hafnium zirconate (space group Pc, monoclinic), S substituting for O (S(O)), polar orthorhombic phase, Hf and Zr in alternate (001) planes, charge +3, spin 1/2, on the O site with 2 Hf and 1 Zr at a mean 2.11 Å, about C1 symmetry, nucleus: Hf with 7 O at 2.06 to 2.35 Å and 1 S at 2.97 Å, 2.97 Å from the atom with the most spin / PBEsol on HSE06 geometries (remark: this charge is never the stable one; the isotropic part lacks core polarization) / Hf-177 isotropic HFCC: 11.3 MHz / ¹⁷⁷Hf anisotropic hyperfine parameter b (A∥ = a + 2b): 1.34 MHz